Computed values

With HSE06-D3(BJ)//r2SCAN+rVV10, we obtain for the etch step (*Si)GeF3 + HF(g) + H2O(g) → *SiH + GeF4(g) + H2O(g) (HF breaking the last Ge-Si back bond, with H2O as the proton's relay; once the site has reacted with 2 HF) on dimerized Si0.5Ge0.5(100)-(2×1) with all dimer atoms singly capped by hydrogen (Ge center with bond distances of 1.73, 1.75 and 1.75 Å to F and 2.39 Å to Si before reaction, 2.39 Å bond cleaved, 1.22 nm² simulation cell) (remark: not checked against measurements; one random arrangement of the alloy) a co-adsorption energy of both molecules before reaction (negative if bound) of -0.92 eV.

Calculations on the etch step *Ga + *OH + HF(g) + NH3(g) → *Ga-F + H2O(g) + NH3(g) (HF turning OH into H2O, with NH3 as the proton's relay) on GaN(10-10) surface with one OH on every surface Ga atom and one H on every surface N atom (0.99 nm² slab model) with HSE06-D3(BJ)//r2SCAN+rVV10 (remark: not checked against measurements) yield a co-adsorption energy of both molecules before reaction (negative if bound) of -1.34 eV, a reaction energy (from the separated reactants to the separated products) of -0.20 eV, a reaction energy (from the separated reactants to the separated products, at the best site found) of -0.20 eV, a reaction energy (from the separated reactants to the adsorbed products, before desorption) of -1.20 eV and a desorption energy of both gaseous products of 1.00 eV.

Calculations on the etch step (*Ge)GeF3 + HF(g) + HF(g) → *GeH + GeF4(g) + HF(g) (HF breaking the last Ge-Ge back bond, with a second HF as the proton's relay; once the site has reacted with 2 HF) on Ge(111) with a monolayer of H (one on each outermost Ge atom) (1.25 nm² slab model) with r2SCAN+rVV10 (remark: not checked against measurements) yield a co-adsorption energy of both molecules before reaction (negative if bound) of -0.93 eV and a reaction energy (from the separated reactants to the separated products, at the best site found) of 0.21 eV.

With RPBE//r2SCAN+rVV10, we obtain for the etch step (*NH)2(*O)Si(OH) + HF(g) + H2O(g) → (*NH)2SiF(OH) + *OH + H2O(g) (HF breaking the Si-O back bond, with H2O as the proton's relay) on amorphous Si2N2O surface with 1.7 NH2/nm², 3.4 OH/nm² and 3.4 NH/nm² (cleavage of the 1.66 Å bond of the Si initially coordinated by O at 1.62 and 1.66 Å and N at 1.70 and 1.73 Å, cell area 1.18 nm²) (remark: not checked against measurements; one patch of a glass that a learned potential made; one site of one small amorphous model; the surface is metastable, as it has a lower form) a co-adsorption energy of both molecules before reaction (negative if bound) of -0.82 eV.